Simulation summary

Crystal & Symmetry & Method & Calculated direct band gap [eV] \\
\hline
BaPbF6 & R-3 & r²SCAN+rVV10 & 4.02 \\